Crystal	Symmetry	System	experiment	Method	Remark	Result
Ti₂SrBaO₆	No. 225	-	Ba0.5Sr0.5TiO3 (alloy, Pm-3m): optical gap 3.96 eV (film)	hybrid DFT (HSE06)	-	calculated band gap 3.19 eV
NaSb₂NbO₆	No. 99	at 1 GPa	-	optB86b-vdW	-	mean electron mass 0.57 m_e
MoHfN₂	No. 164	-	-	DFT (PBEsol)	without LO-TO splitting	top optical phonon 578 cm-1
Hg₉AgNiBa₃	No. 25	-	-	DFT (PBE)	-	net moment 0.00 μB/atom